Crystal	Space group	Case	Theory	Remark	Distance from the C atom to its nearest neighbour, O (charge +2) [Å]	Displacement of the C atom from the lattice site (charge +2) [Å]	Distance from the C atom to its nearest neighbour, O (charge 0) [Å]	Displacement of the C atom from the lattice site (charge 0) [Å]
tetragonal barium metatitanate	P4mm, #99	carbon atom occupying a barium lattice site	r2SCAN	the perfect host is probably unstable at 0 K	1.29	1.69	1.37	1.30